Computed values

| Crystal | Space group | Functional | Result |
|---|---|---|---|
| La$_3$Ir$_2$Sn$_7$ | #65 | r²SCAN | Im ε$_{inter}$ at ħω = 3 eV 15; Im ε$_{inter}$ at ħω = 5 eV 9.7 |
| Y$_2$MgRu$_3$ | #194 | r²SCAN | Im ε$_{inter}$ at ħω = 0.5 eV 55; Im ε$_{inter}$ at ħω = 0.75 eV 51; Im ε$_{inter}$ at ħω = 1 eV 42; Im ε$_{inter}$ at ħω = 1.25 eV 36; Im ε$_{inter}$ at ħω = 1.5 eV 31; Im ε$_{inter}$ at ħω = 2 eV 22 |